Calculated properties

Compound & Case & Theory & Remark & Average initial-state arsenic 3d core-level binding energy shift with respect to the mean line position within the In$_{0.5}$Ga$_{0.5}$As [eV] & min. initial-state As 3d CLS (vs. In$_{0.5}$Ga$_{0.5}$As interior average) [eV] & Highest initial-state As 3d binding-energy shift ΔE$_B$, measured from the mean peak position inside the In$_{0.5}$Ga$_{0.5}$As [eV] \\
\hline
pseudomorphic In0.5Al0.5As on In0.5Ga0.5As(001) & model's 40 As atoms bonded to two Al and two In in the In0.5Al0.5As in a stack & PBEsol on HSE06 geometries & atoms' shifts narrowly missed their lab check; one small model of the interface; the alloy is an ordered stand-in; includes this model's interface dipole & -0.17 & -0.17 & -0.17 \\
Al$_2$O$_3$ on the cation-terminated In$_{0.5}$Ga$_{0.5}$As(001) surface & model's 48 As atoms bonded to two Ga and two In in the In0.5Ga0.5As in a stack & PBEsol on HSE06 geometries & atoms' shifts narrowly missed their lab check; one small model of the interface; the alloy is an ordered stand-in & -0.02 & -0.43 & 0.16 \\